Crystal & Case & Functional & Remark & Result \\
\hline
hydroxylated monoclinic HfO$_2$($\bar{1}$11) surface with terminal and bridging OH densities of 2.3 and 2.3 nm⁻², respectively & reaction O-H* + Sb(NMe2)3 → O-Sb(NMe2)2* + HNMe2 (first ligand exchange), surface supercell of 1.31 nm² & r2SCAN+rVV10 & - & transition-state interatomic distance of the H–N bond made in the reaction 1.26 angstrom; transition-state interatomic distance of the Sb–O bond made in the reaction 2.79 angstrom; TS bond length of the O–H bond that is cleaved 1.23 angstrom; TS bond length of the Sb–N bond that is cleaved 2.16 angstrom; lower bound on ν‡ (imaginary mode, absolute value) 790 cm^-1 \\
H:Si$_{0.5}$Ge$_{0.5}$(100)-2×1 (two H per dimer, one on each atom) & reaction Si-H* + SiH3(NiPr2) → Si-SiH3* + HNiPr2 (ligand exchange on a hydrogen-ended surface), surface supercell of 1.22 nm² & r2SCAN+rVV10 & one random arrangement of the alloy & transition-state interatomic distance of the H–N bond made in the reaction 1.04 angstrom; transition-state interatomic distance of the Si–Si bond made in the reaction 2.90 angstrom; TS bond length of the Si–H bond that is cleaved 2.46 angstrom; TS bond length of the Si–N bond that is cleaved 1.90 angstrom; lower bound on ν‡ (imaginary mode, absolute value) 41 cm^-1 \\